orthorhombic Ba$_{3}$PtS$_{2}$ (Immm), (001)-oriented surface, terminated by a half layer of BaPt, with BaS beneath, from the bulk band edges by HSE06 -> electron affinity 1.83 eV
6H-perovskite Ba$_{3}$CaSb$_{2}$O$_{9}$, (100)-oriented surface, terminated by a half layer of O, with a half layer of O and O beneath, from the bulk band edges by HSE06 -> electron affinity 1.74 eV